First-principles data

Ag2Cu3In [P-62m] by AM05 → ΔE$_{f}$ 0.1 eV per atom